1. clean Si(111)-2×2 with adatoms, band of the symmetric Si-H stretch of SiH3 bonded to Si (one mode per cell) at the reacting site after the step SiH4(g) → SiH3* + H* (at an adatom and the nearest rest atom (bare Si and bare Si)), 1.5 nm² cell: GGA-PBEsol (remark: the product may have lower forms) average bond length for the stretching mode 1.501 Å
2. a-SiO2 surface at a coverage of 4.1 OH/nm², band of the symmetric C-H stretch of CH3 bonded to O (2 modes per cell) at the reacting site after the step O-H* + Si(nPr)(OMe)3 → O-Si(nPr)(OMe)2* + MeOH, 1.5 nm² cell: r²SCAN+rVV10 (remark: one small patch, and a learned potential made the glass; the product may have lower forms) average bond length for the stretching mode 1.093 Å, Cartesian IFC between the bonded atoms in the bond direction 30.0 eV/Å²